We ran LAK on r2SCAN geometries on an O atom (neighbours Ga at 1.84 Å (which has 3 O), Ga at 1.86 Å (4 O), In at 2.18 Å (6 O); 2.9 Å from the defect) at an O vacancy (charge +1; the missing O was bonded to 1 In, 1 Ga and 2 Zn; nearest metals Ga at 1.9 Å, Zn at 2.3 Å, In at 2.4 Å, Zn at 2.4 Å and In at 3.6 Å) in InGaZnO₄ in the amorphous phase (remark: not checked against measurements; a learned potential made the glass; it may ionize in a larger cell; this form is never the stable one in HSE06) and found that its ¹⁷O isotropic hyperfine coupling constant is -48.2 MHz, its ¹⁷O HFC tensor principal value of least magnitude is -37.2 MHz, its intermediate-magnitude principal value of the ¹⁷O hyperfine tensor is -37.6 MHz and its principal ¹⁷O hyperfine coupling constant of largest magnitude is -69.8 MHz.